- Sn3Sr9O2 (P-3m1), Sb-for-Sn substitution (SbSn) (site 2 of 2), 1 in 6: r2SCAN energy of substitution -0.39 eV